The (2-1-16) surface of ScInAl2O6 (space group R3) was studied in r2SCAN meta-GGA (remark: may be polar), where its surface energy equals 1.84 J/m2.